Computed values

two-layer pseudowollastonite (monocalcium silicate) [C2/c], Ag atom occupying a Ca lattice site (site 2 of 2), sublattice concentration 1/6 by TM -> net spin moment of the cell 0.999 μB, largest spin moment on one atom 0.488 μB
Cs2NiCl5 [I4mm], neutral Cl-site vacancy (site 2 of 2), 32 atoms/cell by WC -> net spin moment of the cell 5.047 μB, largest spin moment on one atom 1.496 μB
CoPd6Zn [P4/mmm], neutral Zn-site vacancy, 32 atoms/cell by HSE (remark: doubtful) -> net spin moment of the cell 17.31 μB
Al2Ge2O7 [P21/m], neutral Al-on-Ge antisite defect (site 1 of 2), 44 atoms/cell by DFT-LDA -> net spin moment of the cell 1 μB, largest spin moment on one atom 0.353 μB
zirconium titanate [I41md], neutral Zr-site vacancy, 36 atoms/cell by GGA-PBEsol (remark: doubtful: the moment doesn't fit the electron count, so bands are partly filled on this k-mesh) -> net spin moment of the cell 3.777 μB, largest spin moment on one atom 0.605 μB
nickel dichloride [P63mc], Se atom occupying a Cl lattice site (site 2 of 2), sublattice concentration 1/16 by r²SCAN+rVV10 -> net spin moment of the cell 15 μB, largest spin moment on one atom 1.593 μB
TaFe4Al3 [P4/mmm], neutral Al vacancy (next to 5 Al, 8 Fe and 1 Ta), 32-atom cell by HSE (remark: doubtful) -> net spin moment of the cell 35.08 μB
scheelite hafnium germanate, Ir atom occupying a Ge lattice site, Ir doping level: 25% by mTASK -> net spin moment of the cell 1 μB, largest spin moment on one atom 0.724 μB